{"formula": "AgCuO2", "sg": "P2_1/c, monoclinic", "case": "(001) surface plane, 4.8 Å thick film", "xc": "r2SCAN meta-GGA", "surface energy [J/m²]": 1.03}
{"formula": "ScZr2Zn5", "sg": "I4/mmm, tetragonal", "case": "(100) surface plane, 11.1 Å thick film", "xc": "GGA-PBEsol", "surface energy [J/m²]": 1.64}